Calculated properties

Formula  Symmetry  System  Theory  Remark  Result
solid Y₂O₃  Ia-3  etch reaction 1/2 Y2O3(s) + 3 CH3SH(g) → Y(SCH3)3(g) + 1.5 H2O(g)  HSE06-D3(BJ)//r2SCAN+rVV10  only r2SCAN+rVV10 has a lab check's verdict  energy of the overall reaction per atom removed 3.77 eV
amorphous In-Ga oxide (In:Ga = 1:5)  -  O atom (bonded to 3 Ga; 3.37 Å from the defect) at interstitial H (charge -1; as a hydroxyl; nearest metals Ga at 2.5 Å, In at 2.7 Å, Ga at 2.7 Å, Ga at 2.9 Å and Ga at 2.9 Å)  r²SCAN  not checked against measurements; a learned potential made the glass; metals trap two of the electrons, and in HSE06 such forms are almost never as stable as charge +1; without the cell's charged background, about 0.2 eV higher per unit of positive charge; with the core hole its sign may differ  initial-state O 1s core-level binding energy shift relative to the O average in the defect-free film 0.64 eV; O 1s BE shift (initial state only, same atom, defective minus pristine) 0.04 eV
β-gallium sesquioxide  -  Sr_Ga, charge 0, spin 1/2, on the Ga site with 6 O at a mean 2.00 Å, about C1 symmetry, nucleus: Ga with 4 O at 1.82 to 1.86 Å, 2.92 Å from the atom with the most spin  DD-PBE0 on HSE06 geometries  a lower, rearranged state exists; the isotropic part lacks core polarization  Fermi contact term for ⁶⁹Ga -32.3 MHz; ⁶⁹Ga anisotropic hyperfine parameter b (A∥ = a + 2b) -0.68 MHz
gaseous ZrCpBr2  -  name: dibromo(cyclopentadienyl)zirconium  binary-encounter-Bethe (BEB) theory on G0W0 levels//ωB97X-D3(BJ)  not checked against measurements  total electron-impact ionization cross section at 50 eV 24.7 Å²; total electron-impact ionization cross section at 70 eV 25.3 Å²; total electron-impact ionization cross section at 100 eV 24.0 Å²; total electron-impact ionization cross section at 200 eV 18.4 Å²; total electron-impact ionization cross section at 500 eV 10.5 Å²; total electron-impact ionization cross section at 1000 eV 6.30 Å²